First-principles data

crystal & space group & case & theory & result \\
\hline
Ga7AlSb8 & Pmm2 & neutral Al-on-Ga antisite (site 3 of 5), 32-atom cell & r2SCAN & average outward movement of the atoms coordinating the defect site 0.011 angstrom; displacement d$_{max}$ of the most displaced host atom 0.011 angstrom \\
VRu5 & P1 & - & MACE-MPA-0 (machine-learned potential) & atomic volume 13.9 Å³ per atom \\